DFT results

| compound | case | functional | remark | result |
|---|---|---|---|---|
| near-interface dangling-bond defect on a C atom bonded to three Si atoms, in SiO2 on the polar (0001)/(000-1) surfaces of 4H-SiC | 0.8 Å into the 4H-SiC from interface 2, the C face, (000-1), of 4H-SiC against SiO2, total charge 0, reaction: C-H + HF → C-F + H2 | r2SCAN + transition-state theory with a kT/h prefactor | one path at one site in one model; not checked against measurements | common logarithm of the forward rate coefficient in s⁻¹, with zero-point correction, at 125 °C -51.2; common logarithm of the forward rate coefficient in s⁻¹, with zero-point correction, at 400 °C -24.8; log10 of the reverse-reaction rate per second with zero-point vibrational energy correction, 125 °C -26.0; log10 of the reverse-reaction rate per second with zero-point vibrational energy correction, 400 °C -9.8 |
| SiO2/Si0.75Ge0.25(001) strained to Si | Si dangling bond (backed by two Si and one Ge, a model of the Pb1 centre) near the interface, 1.0 Å into the Si0.75Ge0.25 from interface 1, total charge 0, reaction: Si• + H2 → Si-H + H | HISS + transition-state theory with a kT/h prefactor | one path at one site in one model; the same calculation in HSE06 missed its lab check | common logarithm of the forward rate coefficient in s⁻¹, with zero-point correction, at 125 °C -0.6; common logarithm of the forward rate coefficient in s⁻¹, with zero-point correction, at 400 °C 5.1; log10 of the reverse-reaction rate per second with zero-point vibrational energy correction, 125 °C 10.7; log10 of the reverse-reaction rate per second with zero-point vibrational energy correction, 400 °C 11.8 |
| a regular In-O bond near the interface of amorphous SiO2 on amorphous InGaZnO4 | 1.8 Å into the amorphous InGaZnO4 from interface 1, total charge 0, reaction: In-O + H2 → In-H + H-O | RPBE + transition-state theory with a kT/h prefactor | one path at one site in one model; not checked against measurements | common logarithm of the forward rate coefficient in s⁻¹, with zero-point correction, at 125 °C 9.9; common logarithm of the forward rate coefficient in s⁻¹, with zero-point correction, at 400 °C 11.4 |
| model 3 of the SiO2/Si(001) interface | Si dangling bond (backed by three Si, a centre of the Pb family) near the interface, 0.9 Å into the Si from interface 1, total charge 0, reaction: Si• + H2 → Si-H + H | HSE06 + transition-state theory with a kT/h prefactor | one path at one site in one model; the released atom ends up bonded, not free; this method missed its lab check | common logarithm of the forward rate coefficient in s⁻¹, with zero-point correction, at 125 °C 0.4; common logarithm of the forward rate coefficient in s⁻¹, with zero-point correction, at 400 °C 5.8; log10 of the reverse-reaction rate per second with zero-point vibrational energy correction, 125 °C 7.0; log10 of the reverse-reaction rate per second with zero-point vibrational energy correction, 400 °C 9.7 |